{"compound": "Sn3SeS5", "space_group": "P3m1", "system": "-0.75% (0001) biaxial strain", "method": "LDA (VWN)", "calculated lowest direct band-gap energy E_dir [eV]": 1.140}
{"compound": "zircon-type ZrSiO4", "system": "+2% biaxial strain in (110), no Poisson relaxation", "expt.": "unstrained ZrSiO4 (body-centred tetragonal, I41/amd): band gap = 6.5 eV (approximate experimental value)", "method": "HSE06", "calculated bandgap [eV]": 6.22}
{"compound": "InCoIrLu", "space_group": "Imm2", "method": "PBEsol", "V/N [Å³ per atom]": 16.4}
{"compound": "CdPbBaO2Cl2", "space_group": "Cm", "system": "lattice parameters set to SrPbCdO2Cl2 values", "method": "HSE06", "calculated lowest direct band-gap energy E_dir [eV]": 3.913}